DFT results

Q: What does PBE give for a 2D form of Hf<sub>4</sub>Te<sub>3</sub>Se<sub>5</sub>?
A: The E<sub>f</sub> is -1.14 eV per atom.

Q: What does WC give for NaLiV<sub>2</sub>O<sub>6</sub> in C2/c (remark: doubtful: it includes the strain energy of another functional's geometry)?
A: The E<sub>f</sub> is -2.31 eV per atom.

Q: What does MACE-MPA-0 (machine-learned potential) give for oP10-FeB<sub>4</sub>?
A: The E<sub>f</sub> is -0.20 eV per atom.

Task: estimate the PBE result for HfSnO<sub>4</sub> in P2<sub>1</sub>/m.
Answer: E<sub>f</sub> -2.51 eV per atom

Q: What does PBEsol give for Mg<sub>2</sub>ZrO<sub>4</sub> in I-42d?
A: The E<sub>f</sub> is -2.93 eV per atom.

Task: estimate the optB86b-vdW result for LiIn in Pm-3m (remark: doubtful: it includes the strain energy of another functional's geometry).
Answer: E<sub>f</sub> -0.29 eV per atom

Q: What does PBEsol give for PtCuO<sub>2</sub> in Pmna (remark: doubtful)?
A: The E<sub>f</sub> is -0.55 eV per atom.

Task: estimate the PBEsol result for ScGaAl<sub>6</sub>N<sub>8</sub> in F-43m.
Answer: E<sub>f</sub> -1.37 eV per atom

Q: What does PET-OMat-S (machine-learned potential) give for MoWGe2Si2 in I41md?
A: The E<sub>f</sub> is -0.19 eV per atom.

Task: estimate the PBE result for Mn<sub>3</sub>Sn in P6<sub>3</sub>/mmc (remark: doubtful: it includes the strain energy of another functional's geometry).
Answer: E<sub>f</sub> 0.12 eV per atom

Task: estimate the PBE result for Ba<sub>2</sub>AgSb in Fm-3m.
Answer: E<sub>f</sub> -0.75 eV per atom

Q: What does PBEsol give for Cs2Pb2Cl3Br3 in Pmmm?
A: The E<sub>f</sub> is -1.47 eV per atom.